Computed values

r²SCAN+rVV10 run on CoI₃ (C2/m), +1.6% uniaxial strain along [010] (remark: doubtful) finished: hole mass (harmonic mean over directions) = 1.353 m_e
MGGAC run on Fr₂TeCl₆ (Fm-3m), +2.4% biaxial strain in the (110) plane finished: median energy of the optical transitions = 8.880 eV
DFT-PBEsol run on CrB-type yttrium monosilicide finished: density of states within about 0.2 eV of the Fermi level = 0.536 states/eV per atom, mean Fermi velocity = 4.372 10⁵ m/s, shear modulus (Hill average) = 68.30 GPa, Young's modulus (Hill average) = 165.6 GPa, Poisson's ratio (Hill average) = 0.212, longitudinal speed of sound in a polycrystal = 6.367 km/s
DFT-HSE06 run on ZrPd₂Sb (P6₃/mmc), on the lattice of ZrNi2Sb finished: density of states within about 0.2 eV of the Fermi level = 0.399 states/eV per atom
DFT-r2SCAN run on Hf₄CO (I4₁md) finished: density of states within about 0.4 eV of the Fermi level = 0.385 states/eV per atom, energy relative to the Cmmm structure = -4.97 meV/atom
DFT-r2SCAN run on In₄GaAsSb₄ (Imm2), +1.6% biaxial strain in the (001) plane (remark: doubtful) finished: energy relative to the unstrained cell = 3.252 meV/atom
DFT-HSE06 run on lanthanum zirconium oxide (La₂Zr₂O₇) (C2/m) finished: shortest distance from O to its first shell of neighbours = 1.975 Å, longest distance from O to its first shell of neighbours = 2.039 Å
DFT-r2SCAN run on MgZn₅Se₂Te₄ (P3m1), -2.4% biaxial strain in the (0001) plane finished: mean electron mass = 0.15 m_e
rVV10 run on MoW3Te8 (Cm) finished: density of states within about 0.4 eV of the Fermi level = 0.307 states/eV per atom, energy relative to the Pm order = -0.332 meV/atom
DFT-HSE06 run on MnGaNO (Pca2₁), on the lattice of ZnGaNO finished: onset of strong absorption (10 per μm) = 4.870 eV, refractive index at 589 nm = 2.220, refractive index at 193 nm = 2.576, extinction coefficient at 193 nm = 0.598
rev-vdW-DF2 run on Ta4Se3S5 (Cm), Cm order with 58% unlike pairs finished: density of states within about 0.4 eV of the Fermi level = 0.460 states/eV per atom
DFT-r2SCAN run on VSn₂PtS₈ (P-3m1), no spin (remark: doubtful: it includes the strain energy of another functional's geometry) finished: energy relative to the ferromagnetic start = 313.6 meV per V atom